Computed values

r2SCAN meta-GGA gives Na3AlF6 (P21/c) an electrons per atom (filled shells, Al 3p) of 0.5, a band centre from the valence band top (filled shells, Al 3p) of -2.59 eV, an electrons per atom (filled shells, F 2p) of 5.7 and a band centre from the valence band top (filled shells, F 2p) of -1.25 eV. r²SCAN+rVV10 shifted to the HSE06 gap gives C8H9F8N4NiSb (P4/nmm) a refractive index at long wavelengths of 1.67, an electronic permittivity of 2.79, a refractive index at 589 nm of 1.70, a birefringence at long wavelengths of 0.082, a birefringence at 589 nm of 0.087 and a Abbe number of 30. r2SCAN meta-GGA predicts that AlAg$_{2}$Mg (P4/mmm, tetragonal) has a formation energy of -0.12 eV per atom. r2SCAN meta-GGA predicts that Ti$_{8}$CN$_{3}$ (C2/m, monoclinic) has a log moment slope with log volume of 0.91 and a hydrostatic bulk modulus of 174 GPa. r2SCAN meta-GGA predicts that dicopper sulfate (C2/c, monoclinic) has a hole mass (at 3° from the normal to the ab plane) of 2.5 m_e, a hole mass (at 3° from a) of 4.3 m_e and a hole mass (along b) of 6.9 m_e. r2SCAN meta-GGA predicts that GaCu$_{2}$Sr (Pmmn, orthorhombic) has a calculated band gap of 0.00 eV. r2SCAN meta-GGA gives In$_{4}$PtSc$_{5}$ (P4/mmm, tetragonal) a mean interband ε2 from 800 to 2500 nm of 26. r²SCAN shifted to the HSE06 gap predicts that KCuH$_{2}$Se$_{2}$O$_{6}$Br (P2/c, monoclinic) has a refractive index at 589 nm (nearly perpendicular to the bc plane) of 1.75, a refractive index at 589 nm (along b) of 1.76 and a refractive index at 589 nm (at 7° from c) of 1.88. r2SCAN meta-GGA predicts that Ga$_{4}$Au$_{3}$Ba$_{2}$Ge (P$\bar{4}$m2, tetragonal) has an interband ε2 (3 eV) of 11 and an interband ε2 (5 eV) of 5.6. r2SCAN meta-GGA predicts that Mo$_{14}$NbZr (Cmmm, orthorhombic) has a states at the Fermi level of 0.51 per eV per atom. r²SCAN+rVV10 predicts that In$_{2}$(SO$_{4}$)$_{3}$·5H$_{2}$O (P$\bar{1}$, triclinic) has an electron mass (along b) of 0.59 m_e, an electron mass (at 8° from the normal to the ab plane) of 0.63 m_e and an electron mass (at 9° from the normal to the bc plane) of 0.71 m_e. r²SCAN+U predicts that La2CoScO6 (Fm-3m) has a calculated least direct gap of 3.37 eV. r2SCAN meta-GGA predicts that Al$_{2}$Mg$_{2}$SrN$_{4}$ (Cm, monoclinic) has an elastic constant (C11) of 231 GPa, an elastic constant (C12) of 75.8 GPa, an elastic constant (C13) of 96.1 GPa, an elastic constant (C22) of 280 GPa, an elastic constant (C23) of 77.9 GPa and an elastic constant (C33) of 233 GPa. HSE06 hybrid DFT gives MgAg$_{2}$F$_{5}$ (Pbcn, orthorhombic) a calculated band gap of 0.00 eV. r²SCAN+U gives NpSrRb$_{2}$O$_{4}$ (P2/m, monoclinic) an electrons per atom (filled shells, Rb 4p) of 5.9, a band centre from the valence band top (filled shells, Rb 4p) of -11.75 eV, an electrons per atom (filled shells, Np 6d) of 1.5, a band centre from the valence band top (filled shells, Np 6d) of -3.40 eV, an electrons per atom (filled shells, Np 5f) of 3.8 and a band centre from the valence band top (filled shells, Np 5f) of -1.00 eV. r2SCAN meta-GGA gives PbPd$_{2}$Tm$_{2}$ (P4/mbm, tetragonal) a unscreened plasma energy of free electrons of 4.59 eV, a least unscreened plasma energy over polarisations of 3.83 eV, a lowest plasmon of 13.41 eV, a plasmonic quality −ε1/ε2 at 633 nm of 0.05, a sunlight absorbed by an opaque piece of 40 % and a daylight through a 10 nm film of 25 %.